Computed values

Within r2SCAN, Ba2Eu2InGa3Al4 (I4mm, #107) is found to have an energy of formation of -0.46 eV per atom.
PbSn (R-3m, #166) was studied in r2SCAN, where its volume equals 38.7 Å³ per atom.
Within HSEsol, SrNiIn3 (Fmm2, #42) (remark: doubtful) is found to have a density of states within about 0.4 eV of the Fermi level of 0.394 states/eV per atom.
Within r2SCAN, half-Heusler HfIrBi (F-43m) is found to have a volume of 22.0 Å³ per atom.
Within PBEsol, Ca2MnNi2 (C2/m, #12) is found to have a volume of 18.5 Å³ per atom.
TiP (Fm-3m) (on the lattice of AlP) was studied in HISS (remark: without LO-TO splitting), where its top optical phonon equals 319 cm⁻¹.
Within MN15-L, LaIrAs (I41md, #109) (-1% biaxial strain in the (100) plane) is found to have a density of states within about 0.2 eV of the Fermi level of 0.533 states/eV per atom.
KTl2TaO4 (Cm, #8) was studied in PBEsol (remark: without LO-TO splitting), where its top optical phonon equals 834 cm⁻¹.
Within r2SCAN, YAgSeS (P3m1, #156) is found to have a lowest optical phonon at the zone centre (negative if imaginary) of 12.06 cm⁻¹, a mean electronic relative permittivity of 6.622, a long-wavelength refractive index (mean over directions) of 2.573 and a birefringence (extraordinary less ordinary index) of -0.012.
Ba2LaNbO6 (R-3, #148) (on the lattice of Ba2LaBiO6) was studied in r2SCAN, where its mean distance to the nearest neighbour equals 2.220 Å and its mean distance from the Nb site to its 6 nearest neighbours equals 2.026 Å.
Within PBEsol, In3AlBi4 (Pm, #6) is found to have a volume of 36.3 Å³ per atom.
Within LDA, Pt3Si2 (R-3m, #166) (remark: doubtful: it includes the strain energy of another functional's geometry) is found to have an energy of formation of -0.44 eV per atom.